According to DFT (r2SCAN), Ag3C6FeN6 (P-31m, No. 162) has a calculated E_gap of 0.00 eV.

At the SOGGA level, Ag12CuIn3 (P4/mmm) shows a formation energy per atom of -0.04 eV per atom.

According to PET-OMat-S (machine-learned potential), AlFe2Sc2 (Immm, No. 71) (remark: without LO-TO splitting) has a top zone-centre optical mode of 354 cm^-1.

According to DFT-PBEsol, Co4Ru5 (I4/mmm, No. 139) has a mean atomic volume of 11.9 Å3/atom.